DFT results

- La2FeAlO6 (space group I4/m), -1.5% biaxial strain in the (001) plane: HISS (remark: not the ground state; without LO-TO splitting) highest-frequency Γ mode without LO–TO splitting 798 1/cm
- K2Li2Cd2Se3S (space group C2), on the lattice of Rb2Li2Cd2Se3S: r2SCAN meta-GGA (remark: without LO-TO splitting) highest-frequency Γ mode without LO–TO splitting 342 1/cm
- CGeSi8 (space group R3m): PET-MAD-S 1.6 (machine-learned potential) (remark: without LO-TO splitting) highest-frequency Γ mode without LO–TO splitting 756 1/cm
- KCl2 (space group I4/mmm): r2SCAN meta-GGA (remark: without LO-TO splitting) highest-frequency Γ mode without LO–TO splitting 379 1/cm
- Sn2TeMoS8 (space group P3m1): r²SCAN+rVV10 (remark: without LO-TO splitting) highest-frequency Γ mode without LO–TO splitting 398 1/cm
- MgCdSe2 (space group P4/mmm): WC (remark: without LO-TO splitting) highest-frequency Γ mode without LO–TO splitting 186 1/cm
- MoCu2Al (space group P4/mmm): SevenNet-l3i5 (machine-learned potential) (remark: without LO-TO splitting) highest-frequency Γ mode without LO–TO splitting 292 1/cm
- Rb2SrMgBi2 (space group P-4m2): HSE06 hybrid DFT (remark: without LO-TO splitting) highest-frequency Γ mode without LO–TO splitting 179 1/cm
- trigonal Cs3Bi2Cl9: DFT (PBEsol) (remark: without LO-TO splitting) highest-frequency Γ mode without LO–TO splitting 282 1/cm
- CaPb2I6 (space group C2/m): r²SCAN+rVV10 (remark: without LO-TO splitting) highest-frequency Γ mode without LO–TO splitting 188 1/cm
- SrReGe (space group P4/nmm): DFT (PBEsol) (remark: without LO-TO splitting) highest-frequency Γ mode without LO–TO splitting 246 1/cm
- Mg3Rh3Ge (space group R-3m): PET-MAD-S 1.6 (machine-learned potential) (remark: without LO-TO splitting) highest-frequency Γ mode without LO–TO splitting 374 1/cm
- CrSn4 (space group Im-3m): HISS (remark: without LO-TO splitting) highest-frequency Γ mode without LO–TO splitting 237 1/cm
- Ta2Mo2CN (space group Imm2): DFT (PBEsol) (remark: without LO-TO splitting) highest-frequency Γ mode without LO–TO splitting 709 1/cm
- TaRu5 (space group P-62m): HSE06 hybrid DFT (remark: without LO-TO splitting) highest-frequency Γ mode without LO–TO splitting 232 1/cm
- RbYS2 (space group P6_3/mmc), +2.25% biaxial strain in the (10-10) plane: PET-OMat-S (machine-learned potential) (remark: without LO-TO splitting) highest-frequency Γ mode without LO–TO splitting 295 1/cm